GaScLa2O6 (space group P4/mmm)
functional: r²SCAN
electron effective mass: 0.66 m0

In5Y3N8 (space group Cmm2), in the unit cell of Y3Sc5N8
functional: LDA
electron effective mass: 0.21 m0

NaLaZr2O6 (space group I-42m)
functional: mBJ
electron effective mass: 3.99 m0

MgZn7O8 (space group Pm)
functional: GGA-PBE
electron effective mass: 0.18 m0

matlockite-type CaFI (space group P4/nmm)
functional: r²SCAN+D3(BJ)
remark: doubtful
electron effective mass: 0.62 m0

γ-Si3N4 (space group Fd-3m)
functional: revPBE
electron effective mass: 0.38 m0
lab value: Si3N4 (amorphous): electron mass 0.5 m_e (film, approximate value)

W2Mo2SSe7 (space group Cm)
functional: PBE+D3(BJ)
remark: doubtful
electron effective mass: 0.50 m0

La4N2S3 (space group Pnnm)
functional: GGA-PBE
electron effective mass: 0.94 m0

cubic TiBaO3 (space group Pm-3m), under 6 GPa
functional: GGA-PBEsol
electron effective mass: 0.57 m0
lab value: TiBaO3 (phase not stated) at ambient pressure: electron mass 10 m_e (smallest effective mass, slightly oxygen-deficient)

Al2GaP3 (space group Cc), +3.6% equibiaxial strain in (010), other strain components zero
functional: LDA
remark: doubtful
electron effective mass: 0.35 m0

GeHfO4 (space group P21/c)
functional: r²SCAN
electron effective mass: 0.45 m0

ZrTiPb2O6 (space group Fm-3m)
functional: GGA-PBE
remark: doubtful
electron effective mass: 0.77 m0

Sc2Ge2Te5 (space group P-3m1)
functional: rev-vdW-DF2
electron effective mass: 0.49 m0

VCl2 (space group C2/m)
functional: LDA
electron effective mass: 1.56 m0

HgCaF4 (space group Cmmm)
functional: r²SCAN
electron effective mass: 0.61 m0

Sr2ZrTiO6 (space group Amm2)
functional: GGA-PBEsol
remark: doubtful
electron effective mass: 2.49 m0